First-principles data

Co1 O4 Sb1 (space group #109) was studied in r²SCAN+U, where its elastic modulus equals 280 GPa.
Cu2 Ir1 Re2 Rh1 S8 (space group #2) was studied in hybrid DFT (HSE06), where its elastic modulus equals 92 GPa, its shear modulus G equals 35 GPa and its K equals 76 GPa.
Fe2 O10 Zn7 (space group #160) was studied in r²SCAN+U, where its elastic modulus equals 132 GPa.
Within r²SCAN+U, Ni7Fe22O40 (space group P-1) is found to have an elastic modulus of 192 GPa.
Rh40Be19Si21 (space group I4/m) was studied in DFT (r2SCAN), where its elastic modulus equals 272 GPa.
Co2 Pd7 Te6 (space group #5) was studied in DFT (r2SCAN), where its elastic modulus equals 80 GPa.
Ga1 Sb1 Sn1 (space group #186) was studied in r²SCAN+rVV10, where its elastic modulus equals 75 GPa.
Within DFT (r2SCAN), F15 H2 N1 O1 Rb4 Ti2 (space group #1) is found to have an elastic modulus of 23 GPa.